When Ti₂Nd₂O₇ in P2₁ is calculated with DD-r2SCANH (remark: 4f levels left out), the excess of the least direct gap over the band gap by DD-r2SCANH is 0.00 eV.
When AuKS in Pmma is calculated with r2SCAN, the density is 5.32 g/cm³, the energy above competing phases is 41 meV/atom and the cohesive energy is 3.25 eV/atom.
We ran r2SCAN on NaPdAg6 in Fm-3m and found that its energy of formation is -0.03 eV per atom.
We ran r2SCAN on InSe in C2/m and found that its volume is 28.5 Å³ per atom.
When BaNiO2 in Cmcm is calculated with r2SCAN+rVV10, the energy of formation is -2.11 eV per atom.
When ZnNiC₄N₄ in Cccm is calculated with HSE06, on the structure from r2SCAN, of the electrons alone, at long wavelengths, the refractive index in HSE06 is 1.607 and the birefringence in HSE06 is 0.284.
When Al₂Zn₂SbN₅ in C2 is calculated with r2SCAN, the density is 5.29 g/cm³ and the cohesive energy is 4.27 eV/atom.
When Rb2Ca2TeO6 in C2/m is calculated with r2SCAN, the net moment is 0.00 μB per atom.
We ran r2SCAN on SrBr₂ in Pca2₁ and found that its energy of formation is -2.42 eV per atom. As measured, SrBr2 (P4/n) has a formation enthalpy of -715.9 kJ/mol (298 K).
When CuNiLaGe₂ in I4̄m2 is calculated with PBEsol, the phonon-limited resistivity at 300 K along the best direction is 11.33 μΩ cm, the ratio of the highest to the lowest resistivity by direction is 1.85, the phonon-limited resistivity at 77 K by Ziman's formula is 2.98 μΩ cm, the rise of the phonon-limited resistivity with temperature at 300 K is 0.35 % per K, the Drude lifetime of the electrons at 300 K is 11.9 fs and the plasma energy in PBEsol is 5.02 eV.
When AgSb6PTe2 in R-3m is calculated with r2SCAN+rVV10, the energy of formation is 0.05 eV per atom.
When SnBrCl in Pnma is calculated with HSE06, the computed band gap is 3.67 eV.